Compound	Symmetry	Case	Functional	Result
tetragonal O6Sn2Zr	P4_2/mnm	temperature: 300	DFT (r2SCAN)	lattice thermal conductivity in its best direction at 300 K by the Boltzmann equation in r2SCAN 29.67 W/(m K); mean lattice thermal conductivity with one isotope of each element at 300 K by the Boltzmann equation in r2SCAN 26.01 W/(m K); share of the heat-carrying phonons' scattering that is by four-phonon collisions at 300 K by the Boltzmann equation in r2SCAN 4.0 %; free path beyond which half of the heat is carried at 300 K by the Boltzmann equation in r2SCAN 79.0 nm; lattice thermal conductivity along a at 300 K by the Boltzmann equation in r2SCAN 22.76 W/(m K); lattice thermal conductivity along b at 300 K by the Boltzmann equation in r2SCAN 22.76 W/(m K)
LaMoO4	C2/c	-	r2SCAN+U	density 6.01 g/cm³; energy above competing phases 10 meV/atom
W2Re4Ir	Cmcm	-	DFT (r2SCAN)	net moment 0.0 μB per atom
hexagonal C2CrTc2(20-25) surface	P6_3/mmc	nonmagnetic calculation	DFT (PBEsol)	surface energy 3.6 J/m²